compound & space group & case & functional & remark & result \\
\hline
amorphous HfO$_2$ with 6.7 OH groups/nm² & - & C atom (bonded to 3 H and C; one of 2 alike) of intact adsorbed AlMe2(OiPr), areal coverage of 0.84 per square nanometer & r2SCAN ΔSCF on r2SCAN+rVV10 geometries & its lab check passed, but had no case like this; one small patch, and a learned potential made the glass & BE(C 1s) relative to E$_{vac}$ of the surface prior to adsorption (single-line experimental calibration) 289.22 eV \\
MgO & Fm-3m & interstitial As, charge +3 & DFT (r2SCAN) & - & arsenic–oxygen distance for the 3 closest oxygen neighbors 1.79 Å; harmonic arsenic–oxygen stretch constant for the 3 closest oxygen atoms 18.5 eV/Å²; minimum arsenic–magnesium separation r$_{min}$ 2.22 Å; bond-stretching force constant k between As and its nearest Mg neighbor 16.6 eV/Å² \\
gas-phase reaction BMe2(iPr) → BMe2 + iPr & - & - & ωB97M-V//PBE0-D3(BJ) & not checked against measurements & BDE at 298 K 405.8 kJ mol⁻¹; reaction free energy at 298 K and 1 bar 349 kJ mol⁻¹; reaction free energy at 500 K and 1 bar 309 kJ mol⁻¹; reaction free energy at 700 K and 1 bar 270 kJ mol⁻¹ \\
Lu$_7$Te & Cmcm & r2SCAN-relaxed structure, a < b < c & hybrid DFT (HSE06) & a lower, magnetic state may exist & resistivity–mean free path product for transport along a, constant-λ approximation 11.8 ×10⁻¹⁶ Ω m²; b-axis ρ₀λ figure of merit in the constant-mean-free-path approximation 72.7 ×10⁻¹⁶ Ω m²; ρ₀λ product along c (constant mean free path approximation) 81.1 ×10⁻¹⁶ Ω m²; ρλ (constant λ, from direction-averaged σ) 27.0 ×10⁻¹⁶ Ω m² \\
copper & Fm$\bar{3}$m & ruthenium as a solute on the (100) face, unreconstructed vicinal (9 $\bar{1}$ 1) surface, steps along [011], terrace width 11.4 Å, one Ru per 7.6 Å of step length, Ru adatom at a terrace site & DFT (PBEsol) & converged only to about 0.04 eV & work function minus that of the bare surface -0.24 eV \\
beta-gallium(III) oxide & C2/m & substitutional Tc on the Ga site, Ga site with 6 O ligands, mean bond length 2.00 Å, net spin moment 2 μB when the charge is +2 and 3 μB when it is +1 & DFT (r2SCAN) & from an extrapolated curve; such barriers missed their lab check, and real ones can be far lower & E$_b$ (Marcus), electron capture, q = +2 1.14 eV \\
amorphous 3:1:2 indium-gallium-zinc oxide & - & O atom (bonded to 2 Ga and 1 Zn; 3.24 Å from the defect) at an O vacancy (charge +2; the missing O was bonded to 2 In and 1 Ga; nearest metals Ga at 2.4 Å, In at 2.6 Å, Ga at 3.2 Å, In at 3.3 Å and Zn at 3.4 Å) & LAK on r2SCAN geometries & such values missed their lab check; a learned potential made the glass & ¹⁷O quadrupole coupling constant (C_Q) 5.38 MHz \\
silicon carbodiimide nitride & Aea2 & substitutional B on the Si site & DD-RSH-CAM & - & B–N nearest-neighbour bond length for charge +1 1.50 Å; off-center displacement of B (charge state +1) 0.10 Å; B–N nearest-neighbour bond length for charge 0 1.48 Å; off-center displacement of B (charge state 0) 0.69 Å; B–N nearest-neighbour bond length for charge -1 1.57 Å; off-center displacement of B (charge state -1) 0.06 Å \\
excess hydrogen atom in a-Ir$_{45}$Ta$_{55}$ & - & one simulation box, energy maximum along the lowest-barrier percolating route, surrounded by Ta at 1.80, 1.80 and 1.83 Å & DFT (r2SCAN) & a learned potential made the glass & Bader charge Q$_B$ of hydrogen -0.57 e; partial atomic volume Ω_H (rough estimate) 2.0 Å3; largest single-atom displacement in the host matrix (species: Ta) 0.28 Å \\
Cu$_2$O(100) with 5.6 bridging OH/nm² (model of native copper oxide) & - & tricarbonyl(trimethylenemethane)ruthenium adsorbed on a full inhibitor layer of ethanol (bound by EtOH + OH* → C2H5O* + H2O; 5.6 per nm²), cell footprint 1.43 nm² & r2SCAN+rVV10 & - & closest H···C contact, H of the molecule to C of an inhibitor 2.72 Å; z(Ru, precursor) − z(top heavy atom, undisturbed layer) 3.9 Å; Bader charge of the adsorbate -0.01 e \\
free-standing (110) film of 3 cation layers cut from zinc blende (F-43m) AlN & - & indices defined for lattice constants 4.4, 4.4, 4.4 Å, nothing adsorbed & one-shot HSE06 on r2SCAN+rVV10 orbitals and geometries & not checked against measurements; the k-mesh can miss a band edge & EA (bulk band edge, mean of both faces) 2.39 eV \\
the gas-phase reaction ZnMe(iPr) → ZnMe + iPr & - & - & ωB97M-V//PBE0-D3(BJ) & this method missed its lab check & BDE at 298 K 259.9 kJ mol⁻¹; reaction free energy at 298 K and 1 bar 210 kJ mol⁻¹; reaction free energy at 500 K and 1 bar 175 kJ mol⁻¹; reaction free energy at 700 K and 1 bar 140 kJ mol⁻¹ \\